Relaxed structures from a DFT study of interstitial H near the interface of orthorhombic Hf0.5Zr0.5O2(100) on amorphous Al2O3

They can include metastable forms and reference structures, such as a clean host or a free molecule. Learned potentials proposed many of the starting structures, and made any amorphous part.

A periodic cell (Al54HHf25O181Zr25, charge -1), relaxed in r2SCAN:
286
Lattice="11.3069 0 0 0.0483 11.343 0 0 0 24.4208" pbc="T T T"
O 7.11 3.961 0.036
O 6.191 1.595 0.081
O 3.614 8.182 0.11
O 7.522 8.691 0.115
O 4.482 10.776 0.091
O 1.382 3.407 0.157
O 4.691 4.481 0.219
O 8.621 6.115 0.156
O 10.079 10.079 0.379
O 8.982 2.172 0.496
O 11.127 6.449 0.512
O 1.81 10.985 0.521
Zr 6.42 11.1 0.946
Zr 1.909 1.65 1.136
Zr 4.14 6.388 1.058
Zr 8.866 4.247 1.15
Zr 11.101 8.319 1.233
Hf 1.075 5.065 1.42
Hf 9.873 0.614 1.55
Hf 5.54 3.042 1.458
Hf 7.549 7.209 1.507
Hf 3.252 9.732 1.462
O 3.787 1.819 1.788
O 8.169 10.943 1.956
O 10.654 4.03 2.065
O 1.554 8.585 2.059
O 5.934 6.15 2.223
O 9.445 7.914 2.414
O 0.416 1.13 2.495
O 2.8 5.63 2.525
O 5.094 10.205 2.459
O 7.313 3.404 2.555
O 6.066 1.212 2.692
O 3.871 7.99 2.726
O 1.635 3.389 2.777
O 8.374 5.665 2.794
O 10.578 10.264 2.853
O 0.379 6.394 3.095
O 7.099 8.533 3.101
O 2.645 10.931 3.119
O 9.395 1.754 3.216
O 4.878 3.926 3.217
Zr 4.355 0.633 3.727
Zr 8.81 9.65 3.716
Zr 11.154 2.882 3.788
Zr 2.12 7.423 3.795
Zr 6.597 5.12 3.875
Hf 7.559 1.839 4.079
Hf 3.075 4.075 4.119
Hf 9.89 6.356 4.081
Hf 5.333 8.646 4.091
Hf 0.804 10.89 4.104
O 3.171 2.009 4.618
O 0.94 8.851 4.634
O 7.715 11.11 4.609
O 10.005 4.324 4.657
O 5.444 6.604 4.693
O 0.145 1.271 5.135
O 2.416 5.815 5.128
O 9.22 8.084 5.088
O 4.689 10.381 5.106
O 6.939 3.523 5.191
O 5.8 1.298 5.362
O 1.317 3.539 5.406
O 8.104 5.818 5.385
O 3.559 8.121 5.374
O 10.362 10.363 5.425
O 8.835 2.006 5.832
O 4.346 4.275 5.842
O 11.132 6.548 5.811
O 6.635 8.836 5.794
O 2.085 11.07 5.837
Zr 1.954 1.778 6.423
Zr 8.762 4.071 6.438
Zr 4.226 6.356 6.418
Zr 11.004 8.621 6.412
Zr 6.511 10.897 6.39
Hf 9.978 0.605 6.739
Hf 0.967 5.126 6.74
Hf 7.775 7.404 6.719
Hf 3.258 9.688 6.746
Hf 5.497 2.864 6.758
O 3.794 1.68 7.29
O 10.599 3.949 7.301
O 6.085 6.238 7.253
O 1.544 8.561 7.269
O 8.312 10.809 7.304
O 0.464 1.086 7.746
O 2.742 5.645 7.719
O 7.268 3.398 7.772
O 9.533 7.924 7.764
O 5.052 10.191 7.763
O 6.163 1.141 8.026
O 8.461 5.655 8.003
O 3.91 7.941 7.989
O 10.62 10.187 8.018
O 1.634 3.367 8.065
O 0.386 6.242 8.45
O 7.173 8.495 8.44
O 9.42 1.747 8.496
O 4.896 3.941 8.503
O 2.687 10.769 8.527
Zr 6.628 5.146 9.036
Zr 2.128 7.364 9.018
Zr 4.419 0.554 9.054
Zr 11.153 2.836 9.106
Zr 8.828 9.701 9.111
Hf 0.798 10.789 9.287
Hf 7.622 1.85 9.427
Hf 3.099 3.974 9.424
Hf 9.91 6.386 9.374
Hf 5.398 8.547 9.388
O 5.369 6.528 9.835
O 0.827 8.716 9.818
O 3.18 1.905 9.946
O 10.086 4.354 10.001
O 7.702 11.18 9.961
O 0.23 1.172 10.335
O 2.443 5.718 10.262
O 7.033 3.583 10.363
O 9.321 8.102 10.425
O 4.798 10.264 10.415
O 8.07 5.888 10.558
O 10.273 10.438 10.63
O 5.746 1.362 10.707
O 1.348 3.44 10.75
O 3.498 8.082 10.664
O 6.834 8.903 10.991
O 8.91 2.025 11.166
O 4.402 4.267 11.213
O 11.134 6.583 11.201
O 1.77 10.66 11.192
Zr 2.001 1.339 11.594
Zr 11.11 8.773 11.643
Zr 8.642 4.17 11.669
Zr 4.1 6.316 11.663
Zr 6.492 10.873 11.709
H 3.65 0.198 11.938
Hf 0.831 5.019 11.898
Hf 7.907 7.437 11.971
Hf 3.371 9.648 12.091
Hf 10.046 0.627 12.165
Hf 5.33 2.757 12.225
O 5.92 6.88 12.343
O 10.466 4.105 12.665
O 8.427 10.728 12.693
O 3.386 2.22 12.764
O 2.36 5.932 12.761
O 1.482 8.526 12.842
O 0.441 1.623 12.951
O 7.108 3.406 12.979
O 8.345 5.728 13.118
O 9.7 8.109 13.127
O 6.085 0.949 13.217
O 5.237 9.799 13.217
O 11.063 10.36 13.171
O 3.822 7.725 13.464
O 7.419 8.297 13.832
O 9.443 1.979 13.92
Al 5.644 7.871 13.879
O 2.839 10.447 13.935
Al 10.993 2.97 13.956
O 1.344 3.928 13.952
Al 2.11 7.185 14.066
Al 8.713 9.558 14.055
Al 2.894 3.028 14.222
O 4.448 3.881 14.186
Al 1.175 9.911 14.219
Al 7.928 2.74 14.37
O 0.303 6.398 14.505
Al 10.175 7.384 14.746
Al 6.4 0.341 14.832
Al 7.692 5.764 14.754
O 5.959 6.147 14.811
Al 4.212 9.961 15.006
Al 4.499 5.258 15.222
O 1.568 8.439 15.329
O 7.802 10.583 15.259
O 8.08 4.158 15.43
Al 0.933 4.992 15.43
O 2.759 5.854 15.397
O 10.038 9.074 15.428
O 6.996 1.824 15.499
O 5.288 8.556 15.502
O 2.36 2.151 15.556
O 10.793 3.877 15.61
O 0.777 11 15.659
O 8.926 6.619 15.753
O 5.068 11.337 15.81
Al 1.671 0.938 16.497
O 3.248 9.943 16.54
Al 11.027 9.979 16.609
Al 9.359 4.01 16.665
O 4.461 4.933 16.97
Al 6.133 8.167 16.999
Al 2.213 8.658 16.972
Al 8.227 10.322 16.951
Al 7.316 1.997 17.194
O 1.159 5.238 17.246
O 9.067 2.346 17.276
O 7.868 8.652 17.34
O 6.658 6.48 17.445
Al 2.919 5.68 17.47
O 9.825 10.927 17.461
Al 4.348 11.014 17.491
O 0.484 1.428 17.744
Al 8.561 6.901 17.675
O 7.31 0.304 17.762
O 2.795 0.655 17.85
O 3.082 7.397 17.798
O 0.723 9.192 17.843
O 6.44 3.228 17.928
Al 5.951 4.877 17.917
O 5.351 9.429 17.934
O 8.971 5.091 18.005
Al 10.126 1.237 18.173
O 10.331 7.16 18.27
Al 0.212 5.858 18.616
O 5.06 0.307 19.004
Al 1.648 1.098 19.169
O 3.099 5.354 19.304
Al 0.041 8.347 19.32
Al 6.89 0.102 19.473
O 1.204 7.003 19.515
Al 4.987 9.228 19.613
O 5.855 4.961 19.681
O 7.977 6.827 19.733
O 10.168 2.094 19.764
O 1.659 2.85 19.751
O 10.836 4.728 19.783
Al 3.05 7.247 19.768
O 3.211 9.215 19.843
O 4.979 7.491 19.881
Al 9.026 5.142 19.964
O 0.524 11.205 19.981
O 8.726 0.155 20.084
O 9.826 8.914 20.145
Al 3.035 3.89 20.243
O 4.434 2.846 20.318
O 8.111 3.698 20.319
Al 6.302 6.48 20.349
Al 4.445 1.091 20.445
O 6.781 1.635 20.365
Al 0.058 3.187 20.408
O 6.401 10.015 20.361
O 2.762 0.557 20.508
Al 6.26 3.387 20.453
Al 8.574 1.963 20.642
Al 2.049 10.257 20.749
Al 10.236 10.609 20.666
O 0.822 8.954 20.981
Al 8.903 7.707 21.15
O 9.311 5.996 21.573
O 3.032 7.178 21.811
O 2.501 4.299 21.938
O 5.001 0.308 21.969
O 7.738 8.719 22.046
O 0.195 2.748 22.117
O 6.415 6.267 22.085
Al 6.322 10.304 22.11
O 6.205 3.531 22.271
O 8.717 2.066 22.409
O 0.461 6.354 22.442
Al 0.272 8.114 22.412
O 2.78 10.108 22.419
O 10.298 10.58 22.417
Al 2.122 5.905 22.648
O 5.292 8.903 22.564
Al 3.587 8.562 22.806
Al 1.774 2.979 22.91
O 9.866 7.995 22.9
Al 3.641 0.148 23.109
Al 6.587 7.79 23.122
Al 10.055 5.998 23.297
O 2.723 1.605 23.381
Al 7.257 2.499 23.373
Al 10.169 2.462 23.426
Al 6.043 4.987 23.404
Al 8.846 9.591 23.412
O 7.434 10.879 23.387
O 10.032 4.22 23.771
O 0.818 8.936 23.833
Al 0.251 10.68 23.823
O 11.145 1.099 24.234
O 5.915 6.69 24.338
O 2.415 5.838 24.377

A periodic cell (Al54HHf25O181Zr25, charge +1), relaxed in r2SCAN:
286
Lattice="11.3069 0 0 0.0483 11.343 0 0 0 24.4208" pbc="T T T"
O 6.201 1.588 0.096
O 7.105 3.963 0.063
O 3.616 8.184 0.106
O 7.506 8.707 0.117
O 4.484 10.771 0.09
O 1.391 3.409 0.166
O 4.688 4.478 0.222
O 8.618 6.126 0.152
O 10.073 10.091 0.373
O 8.957 2.174 0.474
O 11.125 6.453 0.514
O 1.808 10.988 0.522
Zr 6.421 11.085 0.935
Zr 4.137 6.385 1.047
Zr 1.908 1.648 1.138
Zr 8.865 4.26 1.143
Zr 11.093 8.329 1.218
Hf 1.072 5.067 1.413
Hf 9.865 0.621 1.541
Hf 5.538 3.036 1.458
Hf 7.54 7.216 1.496
Hf 3.245 9.731 1.454
O 3.785 1.815 1.804
O 8.166 10.945 1.964
O 10.649 4.027 2.067
O 1.541 8.59 2.06
O 5.925 6.165 2.228
O 9.439 7.92 2.412
O 0.406 1.134 2.495
O 2.793 5.633 2.524
O 5.084 10.206 2.466
O 7.307 3.407 2.571
O 6.063 1.21 2.706
O 3.859 7.993 2.725
O 1.629 3.389 2.782
O 8.367 5.67 2.788
O 10.573 10.268 2.849
O 0.371 6.39 3.103
O 7.091 8.536 3.104
O 2.638 10.934 3.12
O 9.384 1.757 3.216
O 4.873 3.93 3.221
Zr 4.345 0.637 3.716
Zr 8.799 9.658 3.697
Zr 11.141 2.889 3.779
Zr 2.108 7.424 3.78
Zr 6.588 5.123 3.858
Hf 7.549 1.842 4.075
Hf 3.067 4.08 4.108
Hf 9.876 6.368 4.065
Hf 5.32 8.652 4.076
Hf 0.797 10.897 4.088
O 3.165 2.014 4.626
O 0.936 8.857 4.641
O 7.71 11.113 4.624
O 9.993 4.335 4.664
O 5.433 6.608 4.698
O 0.139 1.274 5.135
O 2.406 5.818 5.131
O 9.209 8.093 5.088
O 4.68 10.385 5.118
O 6.929 3.53 5.207
O 5.797 1.299 5.383
O 1.3 3.547 5.405
O 8.086 5.83 5.378
O 3.545 8.123 5.376
O 10.355 10.37 5.428
O 8.833 2.019 5.838
O 4.335 4.278 5.849
O 11.119 6.561 5.813
O 6.616 8.845 5.801
O 2.077 11.076 5.836
Zr 1.947 1.782 6.401
Zr 8.739 4.083 6.414
Zr 4.222 6.356 6.397
Zr 11.002 8.629 6.39
Zr 6.507 10.894 6.382
Hf 9.974 0.61 6.72
Hf 0.953 5.139 6.714
Hf 7.763 7.419 6.7
Hf 3.255 9.694 6.724
Hf 5.493 2.87 6.755
O 3.784 1.702 7.298
O 10.575 3.976 7.308
O 6.078 6.253 7.256
O 1.532 8.577 7.291
O 8.316 10.81 7.307
O 0.448 1.102 7.75
O 2.724 5.647 7.721
O 7.266 3.402 7.809
O 9.521 7.946 7.764
O 5.042 10.193 7.791
O 1.605 3.375 8.048
O 8.446 5.67 7.991
O 3.896 7.947 7.994
O 10.652 10.194 8.036
O 6.14 1.15 8.068
O 7.163 8.508 8.447
O 9.393 1.748 8.5
O 4.893 3.987 8.492
O 0.369 6.284 8.454
O 2.682 10.806 8.503
Zr 4.38 0.571 9.048
Zr 6.614 5.166 9.015
Zr 2.108 7.391 9.001
Zr 11.1 2.853 9.051
Zr 8.852 9.7 9.07
Hf 3.075 4.04 9.333
Hf 9.878 6.389 9.346
Hf 0.821 10.823 9.297
Hf 7.599 1.854 9.439
Hf 5.375 8.576 9.366
O 5.363 6.548 9.826
O 3.236 1.998 9.941
O 0.929 8.819 9.922
O 10.051 4.357 9.999
O 7.718 11.167 9.962
O 2.419 5.746 10.25
O 0.197 1.184 10.335
O 6.926 3.576 10.432
O 9.301 8.103 10.422
O 4.756 10.313 10.493
O 8.057 5.868 10.552
O 1.311 3.483 10.714
O 3.51 8.079 10.659
O 10.289 10.435 10.653
O 5.771 1.311 10.8
O 6.815 8.89 10.988
O 8.9 2.03 11.169
O 4.334 4.29 11.198
O 11.112 6.608 11.192
O 2.137 10.933 11.197
Zr 1.914 1.575 11.523
Zr 4.09 6.32 11.64
Zr 8.652 4.157 11.665
Zr 11.066 8.757 11.654
Zr 6.555 10.787 11.673
Hf 0.815 5.065 11.888
Hf 7.895 7.398 11.971
Hf 5.381 2.877 12.107
Hf 3.396 9.546 12.112
Hf 10.054 0.639 12.178
O 5.914 6.852 12.337
O 3.494 1.978 12.747
O 10.47 4.122 12.67
O 2.347 5.965 12.734
O 1.518 8.57 12.8
O 8.394 10.769 12.763
O 0.436 1.648 12.941
O 7.143 3.291 12.989
O 8.307 5.694 13.117
O 9.684 8.095 13.144
O 5.221 9.79 13.149
O 11.106 10.372 13.13
H 4.882 0.732 13.417
O 5.846 0.884 13.36
O 3.826 7.726 13.448
O 7.396 8.294 13.81
O 9.485 1.966 13.926
O 1.4 3.89 13.9
Al 5.646 7.813 13.894
O 2.904 10.47 13.914
Al 11.017 2.985 13.96
O 4.439 3.866 14.077
Al 2.116 7.181 14.065
Al 8.704 9.52 14.087
Al 2.936 2.934 14.162
Al 1.216 9.947 14.201
Al 7.999 2.744 14.402
O 0.329 6.388 14.482
Al 7.705 5.751 14.783
O 5.956 6.106 14.797
Al 10.205 7.377 14.766
Al 6.454 0.287 14.976
Al 4.199 9.926 15.061
Al 4.492 5.203 15.195
O 2.773 5.839 15.347
O 1.606 8.453 15.297
O 7.816 10.517 15.312
O 8.139 4.152 15.443
Al 0.997 4.979 15.411
O 10.068 9.074 15.411
O 7.068 1.795 15.494
O 2.401 2.108 15.521
O 5.295 8.537 15.498
O 10.846 3.871 15.598
O 0.798 11.01 15.637
O 8.935 6.63 15.744
O 5.059 11.317 15.835
Al 1.675 0.946 16.507
O 3.241 9.935 16.567
Al 11.05 9.989 16.596
Al 9.42 3.985 16.69
O 4.455 4.89 16.943
Al 6.131 8.146 17.02
Al 2.217 8.633 16.973
Al 8.254 10.284 17.013
Al 7.367 1.992 17.206
O 1.189 5.24 17.231
O 9.111 2.325 17.298
O 6.662 6.452 17.424
O 7.871 8.62 17.365
Al 2.944 5.662 17.497
O 9.847 10.906 17.464
Al 4.337 11.007 17.529
O 7.307 0.291 17.744
O 0.483 1.422 17.747
Al 8.572 6.885 17.701
O 3.121 7.384 17.774
O 0.735 9.183 17.822
O 2.804 0.668 17.853
O 6.454 3.224 17.867
Al 5.946 4.856 17.909
O 5.36 9.428 17.936
O 9.017 5.084 18.002
Al 10.137 1.197 18.245
O 10.349 7.165 18.259
Al 0.233 5.865 18.605
O 5.07 0.31 19.017
Al 1.654 1.111 19.174
O 3.128 5.356 19.311
Al 0.052 8.35 19.312
Al 6.9 0.118 19.467
O 1.234 7.016 19.488
Al 5.017 9.226 19.625
O 1.685 2.863 19.748
O 5.868 4.939 19.673
O 7.993 6.814 19.717
O 10.208 2.132 19.789
O 10.868 4.754 19.793
Al 3.073 7.252 19.774
O 3.235 9.217 19.84
O 5.006 7.486 19.869
O 8.787 0.19 19.994
Al 9.055 5.144 19.972
O 0.529 11.205 19.96
O 9.831 8.916 20.137
O 4.457 2.844 20.339
O 8.125 3.711 20.317
Al 3.064 3.893 20.255
Al 6.317 6.459 20.344
O 6.818 1.641 20.358
Al 0.096 3.219 20.425
O 6.438 10.025 20.356
O 2.763 0.561 20.509
Al 4.444 1.092 20.455
Al 6.28 3.386 20.492
Al 8.606 1.988 20.637
Al 2.062 10.257 20.744
Al 10.254 10.607 20.657
O 0.827 8.959 20.97
Al 8.91 7.71 21.148
O 9.318 6.004 21.576
O 3.041 7.184 21.801
O 2.523 4.308 21.943
O 5.008 0.305 21.967
O 7.743 8.713 22.046
O 0.225 2.768 22.129
O 6.418 6.256 22.081
Al 6.328 10.307 22.107
O 6.242 3.515 22.297
O 8.747 2.064 22.401
O 0.467 6.364 22.438
Al 0.277 8.124 22.408
O 2.783 10.111 22.416
O 10.298 10.588 22.407
O 5.296 8.903 22.547
Al 2.128 5.915 22.643
Al 3.592 8.567 22.801
Al 1.802 2.991 22.921
O 9.872 8.003 22.904
Al 3.647 0.149 23.109
Al 6.584 7.785 23.112
Al 10.061 6.008 23.295
O 2.738 1.609 23.393
Al 7.309 2.484 23.414
Al 10.191 2.473 23.416
Al 6.051 4.977 23.409
Al 8.847 9.595 23.406
O 7.442 10.887 23.379
O 10.035 4.229 23.776
O 0.819 8.948 23.83
Al 0.25 10.691 23.817
O 11.145 1.108 24.239
O 5.918 6.687 24.336
O 2.411 5.842 24.374

A periodic cell (Al54HHf25O181Zr25, charge +1), relaxed in r2SCAN:
286
Lattice="11.3069 0 0 0.0483 11.343 0 0 0 24.4208" pbc="T T T"
O 7.115 3.966 0.049
O 6.211 1.592 0.085
O 1.389 3.417 0.147
O 8.624 6.134 0.149
O 3.623 8.188 0.109
O 7.506 8.721 0.13
O 4.493 10.778 0.095
O 4.697 4.484 0.217
O 10.087 10.097 0.373
O 8.972 2.179 0.466
O 11.132 6.458 0.507
O 1.82 10.995 0.523
Zr 6.435 11.088 0.929
Zr 4.144 6.389 1.046
Zr 1.914 1.661 1.128
Zr 8.873 4.264 1.134
Zr 11.104 8.332 1.219
Hf 5.548 3.038 1.448
Hf 1.079 5.072 1.404
Hf 9.878 0.627 1.536
Hf 7.548 7.221 1.5
Hf 3.256 9.736 1.457
O 3.793 1.819 1.796
O 8.178 10.953 1.964
O 10.657 4.032 2.058
O 1.551 8.595 2.06
O 5.93 6.173 2.231
O 9.448 7.924 2.41
O 0.419 1.139 2.489
O 2.8 5.638 2.519
O 5.096 10.208 2.468
O 7.316 3.41 2.558
O 6.073 1.213 2.693
O 3.868 7.996 2.728
O 1.639 3.394 2.769
O 8.375 5.673 2.786
O 10.586 10.272 2.843
O 0.378 6.396 3.096
O 7.101 8.539 3.11
O 2.651 10.934 3.122
O 9.396 1.762 3.208
O 4.882 3.933 3.215
Zr 4.357 0.64 3.709
Zr 8.813 9.663 3.697
Zr 11.152 2.893 3.771
Zr 2.116 7.426 3.779
Zr 6.596 5.126 3.855
Hf 7.56 1.843 4.063
Hf 3.076 4.083 4.101
Hf 9.884 6.371 4.064
Hf 5.329 8.653 4.078
Hf 0.809 10.898 4.083
O 3.172 2.017 4.616
O 0.942 8.859 4.639
O 7.716 11.115 4.621
O 10.002 4.336 4.658
O 5.448 6.611 4.702
O 0.149 1.275 5.126
O 2.416 5.819 5.127
O 9.216 8.095 5.086
O 4.69 10.389 5.12
O 6.941 3.53 5.193
O 5.801 1.304 5.362
O 1.306 3.55 5.396
O 8.095 5.832 5.382
O 3.554 8.124 5.376
O 10.357 10.372 5.416
O 8.844 2.02 5.828
O 4.343 4.28 5.846
O 11.129 6.563 5.808
O 6.621 8.847 5.809
O 2.085 11.074 5.835
Zr 1.959 1.784 6.39
Zr 8.749 4.081 6.407
Zr 4.23 6.359 6.402
Zr 11.007 8.631 6.383
Zr 6.51 10.903 6.378
Hf 9.986 0.612 6.708
Hf 5.505 2.869 6.739
Hf 0.967 5.142 6.712
Hf 7.755 7.418 6.704
Hf 3.267 9.694 6.728
O 3.797 1.698 7.289
O 10.584 3.982 7.312
O 6.082 6.245 7.264
O 1.54 8.574 7.286
O 8.321 10.817 7.304
O 0.458 1.106 7.737
O 2.734 5.65 7.718
O 7.272 3.4 7.786
O 9.52 7.947 7.759
O 5.055 10.189 7.8
O 6.162 1.143 8.029
O 1.626 3.375 8.032
O 8.45 5.659 8.001
O 3.904 7.947 8
O 10.659 10.195 8.015
O 0.373 6.288 8.448
O 9.407 1.757 8.491
O 4.911 3.96 8.501
O 7.163 8.5 8.466
O 2.69 10.794 8.5
Zr 4.398 0.566 9.032
Zr 11.121 2.852 9.039
Zr 6.625 5.148 9.029
Zr 2.113 7.394 8.989
Zr 8.85 9.721 9.062
Hf 3.1 3.996 9.342
Hf 9.867 6.416 9.329
Hf 0.826 10.819 9.282
Hf 7.61 1.851 9.414
Hf 5.383 8.564 9.399
O 5.361 6.523 9.841
O 3.209 1.958 9.921
O 0.926 8.821 9.912
O 10.145 4.394 10.05
O 7.708 11.165 9.977
O 2.426 5.721 10.241
O 0.195 1.178 10.315
O 7.018 3.571 10.399
O 9.264 8.125 10.415
O 4.732 10.314 10.523
O 8.084 5.861 10.57
O 10.288 10.453 10.618
O 5.751 1.332 10.701
O 1.326 3.452 10.675
O 3.501 8.047 10.663
O 6.754 8.871 11.036
O 11.107 6.67 11.129
O 8.92 2.033 11.172
O 4.36 4.225 11.24
O 2.112 10.905 11.204
Zr 1.888 1.556 11.512
Zr 4.077 6.251 11.647
Zr 11.028 8.777 11.63
Zr 8.674 4.149 11.69
Hf 0.769 5.096 11.719
Zr 6.524 10.84 11.698
Hf 7.859 7.395 11.971
Hf 3.376 9.515 12.09
Hf 10.029 0.627 12.185
Hf 5.388 2.728 12.164
O 5.896 6.796 12.349
O 3.452 1.998 12.722
O 10.578 4.155 12.707
O 8.444 10.68 12.718
O 2.275 5.795 12.771
O 1.481 8.509 12.799
O 0.415 1.665 12.945
O 7.118 3.374 12.983
O 8.341 5.691 13.14
O 9.653 8.065 13.123
O 11.108 10.354 13.097
O 6.087 0.894 13.206
O 5.154 9.759 13.224
O 3.78 7.641 13.391
O 7.351 8.245 13.849
O 9.443 2.015 13.918
Al 5.587 7.777 13.896
O 2.833 10.469 13.909
Al 11.001 2.99 14.024
Al 2.096 7.098 14.069
Al 8.659 9.483 14.081
Al 2.978 2.805 14.224
Al 1.162 9.835 14.173
O 4.445 3.73 14.262
Al 7.919 2.737 14.397
O 1.449 3.652 14.356
O 0.314 6.379 14.547
H 2.749 0.612 14.552
Al 10.135 7.302 14.736
Al 6.418 0.315 14.829
Al 7.648 5.738 14.773
O 5.899 6.084 14.801
Al 4.201 9.939 15.008
O 2.613 1.368 15.193
Al 4.462 5.165 15.243
O 1.686 8.417 15.289
O 7.781 10.532 15.27
O 2.772 5.844 15.388
O 10.016 9.001 15.389
O 7.007 1.784 15.507
O 8.02 4.142 15.464
Al 0.942 4.976 15.502
O 5.153 8.484 15.512
O 10.725 3.947 15.64
O 0.703 10.88 15.6
O 8.881 6.592 15.761
O 5.091 11.28 15.804
Al 1.801 0.522 16.555
Al 10.955 9.908 16.587
O 3.099 10.146 16.553
Al 9.309 4.024 16.699
O 4.43 4.872 16.993
Al 6.063 8.136 17.012
Al 2.224 8.676 16.96
Al 8.179 10.305 16.977
Al 7.337 1.979 17.205
O 9.091 2.325 17.265
O 1.194 5.232 17.285
O 7.806 8.635 17.339
O 6.611 6.463 17.434
O 9.794 10.897 17.439
Al 2.941 5.71 17.509
Al 4.409 11.063 17.522
O 0.569 1.277 17.656
Al 8.524 6.9 17.708
O 7.277 0.291 17.773
O 3.124 7.438 17.773
O 0.715 9.185 17.806
O 2.941 0.831 17.878
O 6.446 3.212 17.912
Al 5.94 4.852 17.928
O 5.279 9.438 17.894
O 8.928 5.1 18.031
Al 10.19 1.21 18.128
O 10.326 7.166 18.261
Al 0.221 5.879 18.628
O 5.085 0.245 19.078
Al 1.698 1.152 19.164
O 3.133 5.402 19.326
Al 0.045 8.362 19.316
Al 6.94 0.103 19.511
O 1.227 7.035 19.491
Al 4.996 9.29 19.61
O 10.221 2.106 19.703
O 1.673 2.898 19.706
O 5.877 4.962 19.689
O 7.971 6.853 19.721
O 10.838 4.753 19.785
Al 3.07 7.29 19.791
O 3.213 9.251 19.835
O 4.994 7.537 19.863
Al 9.028 5.159 19.973
O 0.554 11.227 19.958
O 8.768 0.172 20.07
O 9.83 8.932 20.134
Al 3.064 3.917 20.241
O 4.456 2.859 20.321
O 8.139 3.701 20.317
Al 6.295 6.499 20.345
O 6.813 1.645 20.362
Al 0.076 3.211 20.394
O 6.462 9.989 20.355
O 2.773 0.595 20.522
Al 4.464 1.108 20.471
Al 6.291 3.394 20.479
Al 8.618 1.976 20.618
Al 10.273 10.62 20.663
Al 2.055 10.289 20.753
O 0.822 8.98 20.97
Al 8.904 7.73 21.144
O 9.306 6.021 21.569
O 3.035 7.203 21.801
O 2.516 4.314 21.93
O 5.025 0.3 21.971
O 0.222 2.759 22.098
O 6.405 6.274 22.08
O 7.747 8.724 22.064
Al 6.348 10.294 22.106
O 6.244 3.524 22.286
O 8.758 2.071 22.387
O 0.467 6.374 22.427
Al 0.28 8.136 22.407
O 2.787 10.127 22.419
O 10.325 10.593 22.413
Al 2.127 5.922 22.637
O 5.299 8.91 22.562
Al 3.593 8.58 22.807
Al 1.798 2.991 22.903
O 9.877 8.013 22.905
Al 3.661 0.158 23.113
Al 6.587 7.792 23.124
Al 10.062 6.018 23.288
O 2.747 1.618 23.384
Al 7.314 2.489 23.395
Al 10.196 2.477 23.408
Al 6.056 4.983 23.402
Al 8.859 9.603 23.413
O 7.456 10.895 23.379
O 10.041 4.235 23.761
O 0.833 8.949 23.831
Al 0.268 10.695 23.819
O 11.16 1.117 24.233
O 5.93 6.689 24.343
O 2.419 5.848 24.366
